VSi2 (space group P6_222, hexagonal), interstitial Br atom, ground-state site, kick-out geometry with Br on the Si site, Br neighbors: 5 V and 9 Si, matrix Si shifted off-lattice | DFT (r2SCAN) | Bader charge of Br: -0.71 e | Bader volume of Br: 17.1 Å³
RuAl (space group Pm-3m, cubic), interstitial Br diffusion, highest-lying saddle configuration for diffusion in 3D, bromine neighboured by 4 Ru and 4 Al, host ruthenium dislodged from lattice sites | DFT (r2SCAN) | Bader charge of Br: -0.83 e | Bader volume of Br: 16.6 Å³
PtAl2 (space group Fm-3m, cubic), V_Al–Br complex, Br adjacent to 4 Pt and 6 Al | DFT (r2SCAN) | Bader charge of Br: -0.38 e | Bader volume of Br: 21.5 Å³
added bromine atom in amorphous Ta36Si14N50, in one cell, at the most stable site, with nearby atoms Ta 2.74, N 2.83, Si 2.86, Ta 2.88, N 2.94, Ta 2.95, N 3.00, Ta 3.06, Ta 3.14, Ta 3.46 Å away | DFT (r2SCAN) (remark: a most stable site has a host atom moved to another place, and a lower one may have been missed; a learned potential made the glass) | Bader charge of Br: -0.64 e | rough partial volume of Br: 2.6 Å³ | largest displacement of a host atom (one of Si): 2.00 Å
RhSi (space group Pnma), Br trapped at a vacancy of Rh, Br next to 6 Si and 1 Rh | DFT (r2SCAN) | Bader charge of Br: -0.67 e | Bader volume of Br: 19.1 Å³
NiSi(010) (clean surface, Pnma indexing, b = shortest axis), Br atom (in Br3Ti; bonded to Ti, and to Si of the surface) of reacted TiBr4 (split into Br3Ti (on Ni and Si) and Br (on Si)), at a coverage of 0.89/nm² | r2SCAN on r2SCAN+rVV10 geometries (remark: the thin slab distorts; the surface is metastable, as it has a lower form; other products may be lower) | Bader charge of Br (ground state): -0.61 e | Bader charge of Br (with the core hole, counting its charge): -0.04 e | adsorbate's gain of Bader electrons with the core hole (which overstates the charge transfer): 0.58
TiAl3 (space group I4/mmm, tetragonal), interstitial Br diffusion, Br displacing Al from its lattice site at rest, top saddle point for migration within (001), 3 Al + 2 Ti neighbours, Al host atoms off their ideal sites | DFT (r2SCAN) | Bader charge of Br: -1.46 e | Bader volume of Br: 21.4 Å³
bare Mo(110), Br atom (bonded to Ti, and to 3 Mo of the surface; one of 2 alike) of intact adsorbed TiBr4, coverage 0.89 per nm² | r2SCAN on r2SCAN+rVV10 geometries (remark: partly dissociated, with a bond stretched by over 18%; at best metastable, as a reacted form is lower) | Bader charge of Br (ground state): -0.60 e | Bader charge of Br (with the core hole, counting its charge): -0.10 e | adsorbate's gain of Bader electrons with the core hole (which overstates the charge transfer): 0.61